[ωB97M-V//r2SCAN+rVV10 with a CCSD(T) cluster correction] α-cristobalite SiO2(101) with 4.9 single Si-OH groups per nm², reaction O-SiMe2(NMe2)* + H2O2 → O-SiMe(NMe2)(OMe)* + H2O (oxidant's insertion; following O-H* + SiMe2(NMe2)2 → O-SiMe2(NMe2)* + HNMe2; the grafted Si is bonded to one O of the surface), 1.63 nm² cell (remark: not checked against measurements): precursor-state adsorption energy before reaction (negative = bound) = -0.65 eV, reaction energy after desorption of the gaseous product, relative to the separated reactants = -3.71 eV, reaction energy to the adsorbed product state, referenced to the separated reactants, before desorption = -4.43 eV, desorption energy E_des (gaseous product) = 0.72 eV
[rev-vdW-DF2//r2SCAN+rVV10] Si(100)(2×1) with two H atoms per dimer (one on each Si), etch step (*Si)2(*SiH)SnF + HF(g) → (*Si)2SnF2 + *SiH2 (HF breaking the Sn-Si dimer bond; Sn in place of the reacting Si atom), 1.18 nm² cell (remark: not checked against measurements): adsorption energy of the pre-reaction complex (negative if exothermic) = -0.59 eV, energy of reaction (infinitely separated reactants to product) = -0.49 eV